DFT results

Ti5Nb3C2N6 in Pm, neutral niobium vacancy (next to 1 C and 5 N), simulation box of 32 atoms by PBEsol+DMFT → largest lasting moment of a d shell in the paramagnet 0.126 μB, largest instantaneous moment of a d shell 1.633 μB